Calculated properties

According to DFT (r2SCAN), GdWO4Cl [C2/m] has a volume per atom of 17.9 Å3/atom.

At the DFT (r2SCAN) level, NaAlW2O8 [C2/c] shows a volume per atom of 14.0 Å3/atom.